Calculated properties

* Mg3CdZn12S16 [I-43m], (100) surface: DFT-r2SCAN surface energy 1.1 J/m²
* La2GaN3 [C2/c], (10-1) surface plane: r2SCAN+rVV10 surface energy 1.3 J/m²